Simulation summary

We ran a mean-field microkinetic model on optB88-vdW//rev-vdW-DF2 (worse than guessing on published processes) on thermal ALD of Ir on Ir(111) from Ir(acac)(CO)2, then AlH3(N(CH3)3) (doses: 10 Pa for 2 s then 100 Pa for 10 s, with 5 s purges, acac: acetylacetonate) (remark: this model missed its lab check; the model has no sink for the precursor's carbon, so any that stays limits growth; the cycles deposit an excess of the co-reactant's metal, off the film's composition, with solid IrAl favoured; the co-reactant alone keeps depositing its own metal) and found that its net Ir gain per ALD cycle at a substrate temperature of 300 °C is 3.7 atoms/nm².

We ran a mean-field microkinetic model on optB88-vdW//rev-vdW-DF2 (worse than guessing on published processes) on thermal ALD of IrSi on Si-terminated IrSi(011) (axes b < a < c) from Ir(acac)(CO)2, then SiHCl3, then H2 (doses: 10 Pa for 2 s then 100 Pa for 10 s then 100 Pa for 10 s, with 5 s purges, acac: acetylacetonate) (remark: this model missed its lab check; growth from the precursor alone may be false; the precursor already loosens a ligand as it lands; the model has no sink for the precursor's carbon, so any that stays limits growth; saturation is unsure, as dense layers rebuild the surface; self-limited growth, off the film's composition) and found that its net Ir gain per ALD cycle at a substrate temperature of 300 °C is 6.2 atoms/nm², its net Si gain per ALD cycle at a substrate temperature of 300 °C is 0.95 atoms/nm², its net Ir gain per ALD cycle at a substrate temperature of 400 °C is 29 atoms/nm² and its net Si gain per ALD cycle at a substrate temperature of 400 °C is 1.8 atoms/nm².